Simulation summary

- orthorhombic CdBe₄SSe₄ (Imm2): DFT-PBE formation energy per atom -0.8 eV atom⁻¹
- trigonal InBNP (P3m1): DFT (LDA) (remark: doubtful: it includes the strain energy of another functional's geometry) formation energy per atom -0.2 eV atom⁻¹